Calculations on La-doped tetragonal (P42/nmc) Hf0.5Zr0.5O2 with La on 12.5% of cation sites and compensating vacancies on 3.12% of O sites (0% biaxial strain relative to the polar phase's (111) plane, lowest-energy orientation for this phase, one Hf14Zr14La4O62 SQS cell) with r2SCAN+rVV10 (remark: the tetragonal cell is distorted, and is tetragonal only on average) yield a mean Bader charge of La of 2.15 e, a mean Bader charge of Hf of 2.73 e, a mean Bader charge of Zr of 2.69 e and a mean Bader charge of O of -1.36 e.

Calculations on the etch step *Zn + *OH + HBr(g) → *Zn-Br + H2O(g) (HBr turning OH into H2O) on hydroxylated wurtzite ZnO(0001), with 5.6 bridging OH per nm² (simulation box with 1.08 nm² in-plane area) with r2SCAN+rVV10 (remark: not checked against measurements; the polar slab has an unscreened field) yield a reaction energy (from the separated reactants to the separated products) of -1.22 eV, a reaction energy (from the separated reactants to the separated products, at the best site found) of -1.43 eV and a reaction energy (from the separated reactants to the adsorbed products, before desorption) of -2.40 eV.

With r2SCAN meta-GGA, we obtain for Zr_Ta in B-Ta2O5 a distance from the Zr atom to its nearest neighbour, O (charge +1) of 1.95 Å, a displacement of the Zr atom from the lattice site (charge +1) of 0.27 Å, a distance from the Zr atom to its nearest neighbour, O (charge 0) of 1.98 Å and a displacement of the Zr atom from the lattice site (charge 0) of 0.14 Å.

Calculations on an N atom (bonded to C and N) of intact adsorbed 1,2,4-triazole on dried amorphous SiO2, with strained, exposed Si and 1.4 free OH per nm² (coverage 0.69 per nm²) with r2SCAN on r2SCAN+rVV10 geometries (remark: one small patch, and a learned potential made the glass; the surface is metastable, as it has a lower form; less sure, as electrons probably drifted into a level that the hole pulls down) yield a Bader charge of N (with the core hole, counting its charge) of -0.69 e and an adsorbate's gain of Bader electrons with the core hole (which overstates the charge transfer) of 0.14.

Calculations on the reaction HCl* → Cl* + H* on Ni/Si-terminated NiSi(111) precovered with 3.5 Cl per nm² (slab area 1.16 × 10⁻¹⁴ cm² per cell) with RPBE//rev-vdW-DF2 (remark: not checked against measurements; the layer rearranges into a higher form than its reference, and a lower one may exist) yield a reaction energy (each species adsorbed separately) of -0.66 eV.

Calculations on Al3 Os2 (#139) (after r2SCAN structural relaxation) with r2SCAN + SOC + Boltzmann transport with a constant mean free path (remark: the same calculation in r2SCAN missed its lab check; so anisotropic that a polycrystal's value can lie far from the mean) yield an ordinary weak-field Hall coefficient at 295 K (negative if electron-like) (field along a) of 2.40 ×10⁻¹⁰ m³/C, an ordinary weak-field Hall coefficient at 295 K (negative if electron-like) (field along c) of 5.72 ×10⁻¹⁰ m³/C and an ordinary weak-field Hall coefficient at 295 K (negative if electron-like) (averaged over directions) of 3.51 ×10⁻¹⁰ m³/C.

Calculations on an H atom (neighbours Zn at 2.21 Å (which has 4 O); nearest O at 2.52 and 2.57 Å; H at 0.767 Å) at an O vacancy holding two H (charge +1; as H2; the missing O was bonded to 1 In, 1 Ga and 1 Zn; nearest metals In at 2.1 Å, Zn at 2.4 Å, Zn at 2.9 Å, Ga at 3.0 Å and Ga at 3.2 Å) in amorphous InGaZnO4 cooled from the melt at 3 K/ps with HSE06 on r2SCAN geometries (remark: a learned potential made the glass; it may ionize in a larger cell; this form is never the stable one in HSE06) yield a net s spin on the atom (in its PAW sphere) of 0.028 electrons.

Calculations on gaseous ZnH(SiH3)⁺ (doublet, cation of: hydrido(silyl)zinc) with ωB97X-D3(BJ) yield a Hirshfeld charge on the Zn atom of 0.59 e, a Hirshfeld charge on the lone H on the central Zn of -0.02 e, a Hirshfeld charge on the silyl ligand of 0.43 e, a Hirshfeld spin population on the Zn atom of 0.27, a Hirshfeld spin population on the lone H on the central Zn of 0.18 and a Hirshfeld spin population on the silyl ligand of 0.55.

Calculations on perovskite-phase KNbO3 (epitaxial (001) film at 0% misfit strain, R3m symmetry, a_pc ≤ b_pc, single-domain state at 0 K, strain held fixed) with r2SCAN+rVV10 with PBEsol's Born charges and ε∞ (remark: this method missed its lab check; the cell is polar, so this may be a frozen ferroelectric's response; r2SCAN+rVV10 missed a lab check of how strain shifts anatase's soft mode) yield a polarization induced by 1 MV/cm (normal to the film, in the softer sense) of 4.50 μC/cm² and an energy density stored at 1 MV/cm (normal to the film, in the softer sense) of 2.43 J/cm³.

With HSE06 hybrid DFT, we obtain for free-standing 2H-MoS2 monolayer with Au at the S site a most stable charge with Fermi level in mid gap of 0.00 e, a highest stable charge of 1 e and a lowest stable charge of -1 e.

With DD-RSH-CAM, we obtain for Re_La in hexagonal La2O3 (remark: spin-orbit coupling matters here, and is left out; less sure for a partly filled d or f shell; r2SCAN misplaces the host's 4f levels; the host's gap may be too wide) a transition level above valence band (0/-1) of 3.98 eV, a transition level below conduction band (0/-1) of 2.30 eV, a transition level above valence band (-1/-4) of 5.41 eV and a transition level below conduction band (-1/-4) of 0.87 eV.

Calculations on Cu adatoms on Cu(111) (slab area 0.9 × 10⁻¹⁴ cm² per cell) with r2SCAN+rVV10//rev-vdW-DF2 (remark: not checked against measurements; lies above a mixture of thinner and denser layers in rev-vdW-DF2) yield a mean formation energy per adsorbate (4.4 per nm², against Cu(s)) of 0.59 eV, a mean formation energy per adsorbate (6.7 per nm², against Cu(s)) of 0.48 eV, a mean formation energy per adsorbate (8.9 per nm², against Cu(s)) of 0.35 eV, a mean formation energy per adsorbate (11.1 per nm², against Cu(s)) of 0.28 eV, a mean formation energy per adsorbate (13.3 per nm², against Cu(s)) of 0.18 eV and a mean formation energy per adsorbate (15.5 per nm², against Cu(s)) of 0.11 eV.